Calculated properties

Task: estimate the r²SCAN+rVV10 result for Mg3TeSe2 [Immm].
Answer: shear elastic modulus 42 GPa and Young's modulus 102 GPa